DFT results

Ge1 Mo1 Si1 in P3$_{2}$12, no. 153 by HSE06 (remark: doubtful: it includes the strain energy of another functional's geometry) → energy of mixing from MoSi2 and MoGe2 in the P6222 structure 30.08 meV/atom
RhCo in I41/amd, (110) surface, 9.0 Å film by HSE06 → magnetic moment 1.62 μB/atom